Rb3AuH4 (Pmmn) was studied in r2SCAN meta-GGA, where its E(VB) − E(VB−1) equals 0.08 eV.
Within r²SCAN+rVV10, Rb4CdCl6 (R-3c, #167) is found to have an E(VB) − E(VB−1) of 0.00 eV.
Cu2CdSnTe3Se (Cm, #8) was studied in r²SCAN+rVV10, where its E(VB) − E(VB−1) equals 0.00 eV.
Ga3AlSb4 (P-43m, #215) was studied in r²SCAN+rVV10, where its E(VB) − E(VB−1) equals 0.00 eV.
Within r²SCAN+rVV10, CsTlAg2Br4 (I222, #23) is found to have an E(VB) − E(VB−1) of 0.49 eV.
Within r2SCAN meta-GGA, LaAg2BiS4 (P2/m) is found to have an E(VB) − E(VB−1) of 0.39 eV.
Within r2SCAN meta-GGA, AgHgAsS3 (Cc, #9) is found to have an E(VB) − E(VB−1) of 0.11 eV.
Within r²SCAN+rVV10, CsYBeTe3 (Cmcm, #63) is found to have an E(VB) − E(VB−1) of 0.09 eV.
Y2Zr2S7 (Imm2, #44) was studied in r2SCAN meta-GGA, where its E(VB) − E(VB−1) equals 0.31 eV.
Within r²SCAN+rVV10, Tl3BeCl5 (I4/mcm, #140) is found to have an E(VB) − E(VB−1) of 0.00 eV.
RbZn2P3O10 (C2/c) was studied in r2SCAN meta-GGA, where its E(VB) − E(VB−1) equals 0.00 eV.
Ag3TaBr2Cl6 (C2/m, #12) was studied in r²SCAN+rVV10, where its E(VB) − E(VB−1) equals 0.03 eV.
Within r2SCAN meta-GGA, NaBe2GaF8 (C2/m, #12) is found to have an E(VB) − E(VB−1) of 0.34 eV.
Within r2SCAN meta-GGA, RbAg(HF2)2 (I222, #23) is found to have an E(VB) − E(VB−1) of 0.62 eV.
Within r²SCAN+rVV10, CsNiPS4 (I4/mcm) is found to have an E(VB) − E(VB−1) of 0.10 eV.
Within r2SCAN meta-GGA, cesium lanthanum double tungstate (C2/c, #15) is found to have an E(VB) − E(VB−1) of 0.00 eV.
Within r²SCAN+rVV10, Cs4Na2BiAs (P-6m2, #187) is found to have an E(VB) − E(VB−1) of 0.00 eV.
SrAgScTe3 (C2/m, #12) was studied in r²SCAN+rVV10, where its E(VB) − E(VB−1) equals 0.22 eV.
Within r²SCAN+rVV10, CuSc5Te8 (F-43m, #216) is found to have an E(VB) − E(VB−1) of 0.00 eV.
PbZr3O8 (I-42m, #121) was studied in r2SCAN meta-GGA, where its E(VB) − E(VB−1) equals 0.04 eV.
Within r²SCAN+rVV10, Y2ScIn3Se6 (C2/m, #12) is found to have an E(VB) − E(VB−1) of 1.56 eV.
CsUO3Cl (P21/m, #11) was studied in r2SCAN meta-GGA, where its E(VB) − E(VB−1) equals 0.32 eV.
Within r2SCAN meta-GGA, lithium orthotantalate (P2/c, #13) is found to have an E(VB) − E(VB−1) of 0.00 eV.
Within r²SCAN+rVV10, SrYAgTe2S (Cmcm, #63) is found to have an E(VB) − E(VB−1) of 0.01 eV.